We ran PET-OMAD-S (machine-learned potential) on Mg2Hg2SSe3 (No. 156) ((10-10) in-plane biaxial strain of -1%) and found that its volume is 26.3 Å³/atom.
We ran PBEsol on LaRu2SiAs (No. 107) and found that its volume is 17.7 Å³/atom.